Simulation summary

Compound, System, Theory, Remark, log10 k_ads→TS (k in s⁻¹) at 300 °C, log10 k_ads→TS (k in s⁻¹) at 400 °C
α-cristobalite SiO2(101) with 4.9 single Si-OH groups per nm², "reaction Co(CO)3(NO) → Co(CO)2(NO)* + CO (neutral ligand's displacement), surface supercell of 1.63 nm²", transition-state theory on HSE06-D3(BJ)//r2SCAN+rVV10, not checked against measurements; its electronic state is in doubt, 3.3, 4.9